Task: estimate the r²SCAN+rVV10 result for the reaction N-H* + HfCl4 → N-HfCl3* + HCl on aminated m-HfO₂(001) (3.8 μ-NH₂ and 3.8 μ-OH per nm²) (1.06 nm² cell) (remark: the slab has a lower form).
Answer: length of the new Hf-N bond in the product 2.06 Å

Task: estimate the r²SCAN+rVV10 result for the reaction MoH(C5H5)2* + H2 → MoH2(C5H5)* + CpH on TiN(111), with a full layer of O in the places of the next N, and H on one O in three, carrying the product of O-H* + MoCp2H2 → O-MoH(C5H5)2* + H2 (0.93 nm² cell) (remark: not checked against measurements; the precursor's own reaction is doubtful; the reference surface relaxed to a lower form).
Answer: reaction energy (from the separated reactants to the separated products) -0.06 eV

Task: estimate the transition-state theory on rev-vdW-DF2//r²SCAN+rVV10 result for the reaction [C8H17S]* + HfCl4 → Cl* + [C8H17S]HfCl3* at a full inhibitor layer of 1-octanethiol (bound by OctSH → C8H17S* + ½ H2; 6.1 per nm²), less one molecule per cell, on bare W(110) (1.48 nm² cell, gas at 10 Pa) (remark: not checked against measurements; from a constrained structure, not a true saddle; the product can fall back, so it assumes a further step that takes 1 s; the top may be a constrained point on the way into the layer; with estimated vibrations).
Answer: log10 of the net rate per site in s⁻¹, ignoring competing reactions (150 °C) -17.5, log10 of the net rate per site in s⁻¹, ignoring competing reactions (250 °C) -16.5 and log10 of the net rate per site in s⁻¹, ignoring competing reactions (350 °C) -16.1

Q: What does transition-state theory on rev-vdW-DF2//r²SCAN+rVV10 give for the reaction Si-H* + Ru(PhEt)(Et-chd) → Si-Ru(PhEt)(Et-chd·H)* (Ru(PhEt)(Et-chd) = (1-ethyl-1,4-cyclohexadiene)(ethylbenzene)ruthenium) on Si-H-terminated α-cristobalite SiO₂(101) (4.9 groups/nm²) (1.63 nm² cell, gas at 10 Pa) (remark: this method missed its lab check on sticking probabilities; a lower path may exist; the product can fall back, so it assumes a further step that takes 1 s; with estimated vibrations)?
A: The log10 of the net rate per site in s⁻¹, ignoring competing reactions (150 °C) is -13.5, the log10 of the net rate per site in s⁻¹, ignoring competing reactions (250 °C) is -11.2, the log10 of the net rate per site in s⁻¹, ignoring competing reactions (350 °C) is -11.2 and the log10 of the net rate per site in s⁻¹, ignoring competing reactions (450 °C) is -11.5.